crystal, symmetry, system, method, result
Zr3NO, "R-3, no. 148", "(0001)-oriented surface, slab thickness = 15.6 Å", SOGGA, density of states within about 0.2 eV of the Fermi level 0.577 states/eV per atom
Hf2GaN, "R3m, no. 160", "(11-20)-oriented surface, slab thickness = 7.9 Å", r2SCAN+D3(BJ)-ATM, density of states within about 0.2 eV of the Fermi level 0.560 states/eV per atom
TiVN, "P2_1/c, no. 14", "(001)-oriented surface, slab thickness = 8.6 Å", MS-B86bl, density of states within about 0.2 eV of the Fermi level 0.732 states/eV per atom
Co3Al2Si, P4/mmm, "(110) surface, 5.9 Å film", HSE06, density of states within about 0.2 eV of the Fermi level 0.224 states/eV per atom; spin polarisation near the Fermi level 38.79 %; largest spin moment on one atom 1.768 μB